{"formula": "Hf2SSe3", "sg": "P3m1", "case": "As substituting for S, 1 in 4", "xc": "PBE+D3(BJ)", "lattice parameter a [Å]": 3.685, "c-axis lattice parameter [Å]": 11.93, "⟨d⟩ from the doped site to its 3 NNs [Å]": 2.650, "lattice volume change on a per-atom basis [%]": -1.062}
{"formula": "ordered Mg₀.₇₅Cd₀.₂₅", "case": "(10-11)-oriented film, ~7 Å thick, outermost Cd replaced by Au", "xc": "PBEsol", "electron work function [eV]": 3.8}